First-principles data

| Formula | Case | Functional | Remark | Segregation energy from the fifth atomic layer to the top atomic layer, with that site's H gone to the gas as ½ H2 (negative if favourable) [eV] |
|---|---|---|---|---|
| 4H-SiC(0001) with hydrogen surface termination | neutral N atom on Si's site, lateral cell size 0.98 nm² | r2SCAN+rVV10 | this method missed its lab check; the dopant has lost some of that site's bonds | -1.85 |
| H-covered 4H-SiC(000-1) | neutral O atom on C's site, 0.98 nm² cell | RPBE//r2SCAN+rVV10 | r2SCAN+rVV10 missed its lab check; a state is metallic, and so sensitive to the k-mesh; includes a rearrangement of the surface | -1.58 |